Computed values

| Crystal | Space group | System | Theory | Result |
|---|---|---|---|---|
| Rh2CoAl4 | P4/mmm | - | DFT (PBEsol) | electronic density of states near the Fermi level (within about 0.4 eV) 0.465 states/eV per atom |
| tetragonal Pt9AuCu2 | No. 123 | Zn_Au, site fraction 1/4 | r2SCAN meta-GGA | electronic density of states near the Fermi level (within about 0.4 eV) 0.799 states/eV per atom |
| Zr2Co2Al | P4/mbm | - | r2SCAN meta-GGA | electronic density of states near the Fermi level (within about 0.4 eV) 0.932 states/eV per atom |
| hexagonal Ru2B3 | No. 194 | Ga_Ru, doped with 6.25% gallium | r2SCAN meta-GGA | electronic density of states near the Fermi level (within about 0.4 eV) 0.232 states/eV per atom |
| orthorhombic TaNb3W4 | No. 47 | Mo_W (next to 8 Nb), doped with 12.5% molybdenum | rMS-RPBEl | electronic density of states near the Fermi level (within about 0.4 eV) 0.697 states/eV per atom |
| monoclinic Zr2WMoC4 | No. 10 | - | DFT (PBEsol) | electronic density of states near the Fermi level (within about 0.4 eV) 0.310 states/eV per atom |
| monoclinic Ba2Sr3Ca4 | No. 12 | neutral V_Sr (next to 3 Ba, 7 Ca and 2 Sr), 36-atom host supercell | DFT (PBEsol) | electronic density of states near the Fermi level (within about 0.4 eV) 1.465 states/eV per atom |
| Mg5PdIn2 | I4/mmm | - | r2SCAN meta-GGA | electronic density of states near the Fermi level (within about 0.4 eV) 0.359 states/eV per atom; Hill-averaged shear modulus GH 21.98 GPa; Hill-averaged Young's modulus 58.63 GPa; Poisson's ratio (Hill) 0.334; vL (polycrystal) 4.319 km/s; transverse acoustic velocity vT in polycrystalline form 2.157 km/s |
| trigonal Ti8Al2CN5 | No. 164 | - | HSEsol | electronic density of states near the Fermi level (within about 0.4 eV) 0.232 states/eV per atom |
| monoclinic TaWS2Se2 | No. 6 | Cl_Se (site 1 of 4), site fraction 1/8 | MS1 | electronic density of states near the Fermi level (within about 0.4 eV) 0.350 states/eV per atom |
| Ti3Nb2Al2C3 | R-3m | neutral Ti-on-Al antisite, 40-atom cell | HSE06 hybrid DFT | electronic density of states near the Fermi level (within about 0.4 eV) 0.295 states/eV per atom |
| tetragonal RhCo8S8 | No. 139 | - | r²SCAN+rVV10 | electronic density of states near the Fermi level (within about 0.4 eV) 0.433 states/eV per atom |